Calculated properties

Calculations on an O atom (bonded to 2 In and 2 Zn; 3.53 Å from the defect) at an O vacancy holding one H (charge +1; as H on metal; the missing O was bonded to 3 In; nearest metals In at 1.9 Å, In at 2.2 Å, In at 2.3 Å, Ga at 2.9 Å and Ga at 3.5 Å) in a-InGaZnO4 model prepared by cooling at 3 K/ps with DFT-r2SCAN (remark: such values missed their lab check; a learned potential made the glass; the sign means little, as η is near 1) yield a ¹⁷O C_Q of 1.09 MHz and a quadrupole asymmetry parameter η of 0.96.